Compound & Space group & System & Functional & Volume [Å³/atom] \\
\hline
Si$_{5}$C & P3m1 & -1.6% isotropic strain within the (0001) plane & MACE-MPA-0 (machine-learned potential) & 16.7 \\